Computed values

Sc3Se2S (space group Immm), (001) surface, 22.8 Å film by MS-B86bl (remark: doubtful: it includes the strain energy of another functional's geometry) => surface energy σ 0.59 J m⁻²
Li2MgMnF6 (space group R3), Pt substituting for Li (site 1 of 2), 1 in 8 by DFT-HSE06 (remark: doubtful) => theoretical maximum gap around the Fermi energy 2.523 eV
K₄W₂OCl₁₀ (space group I4/mmm) by r2SCAN-L => average DOS within approximately ±0.4 eV of the Fermi level 0.625 states/eV per atom
Sn₄SO₂Se₃Te₂ (space group Pm) by r2SCAN+rVV10 (remark: doubtful: the cell and its end members may not have kept one structure) => ΔE_mix vs. Pm Sn₄S₃Se₃Te₂ and Pm Sn₄O₃Se₃Te₂ 23.51 meV/atom
Fe3PtNi4 (space group I4/mmm), Ga substituting for Pt, 1 in 4 by DFT (LDA) => average DOS within approximately ±0.4 eV of the Fermi level 0.988 states/eV per atom, spin polarization near EF -46.44 %, cell spin magnetic moment 42.19 μ_B, maximum atom-resolved spin moment 2.645 μ_B
delafossite CuInO₂, Pt(In) defect, sublattice concentration 1/7 by DFT-HSE06 => theoretical maximum gap around the Fermi energy 1.522 eV, theoretical ε(lowest unoccupied) − ε(highest occupied) 0.000 eV
Fe₇InC₂ (space group Fm3̄m) by LAK => magnetic moment 1.91 μ_B/atom
Sc₈Si₃Te₄Se (space group R3̄m), W(Sc) defect (next to 3 Si and 3 Te), sublattice concentration 1/16 by DFT-HSE06 => average DOS within approximately ±0.4 eV of the Fermi level 0.295 states/eV per atom